Simulation summary

a-SiO2 (4.1 OH/nm²), loss peak (mostly the rock of CH3 bonded to N) in the infrared difference spectrum (after less before, reacting groups only, field normal to the surface, 20 cm-1 line width) of the step (O)2Hf(NEtMe)2* + H2O → (O)2Hf(NEtMe)(OH)* + HNEtMe (earlier: Hf(NEtMe)4 binds at O-H and loses NEtMe as HNEtMe, then the grafted group loses NEtMe as HNEtMe to another O-H), A_cell = 1.5 nm² / r2SCAN+rVV10 (remark: such values missed their lab check in r2SCAN+rVV10; one small patch, and a learned potential made the glass; the product may have lower forms) / harmonic vibrational frequency 1237 cm-1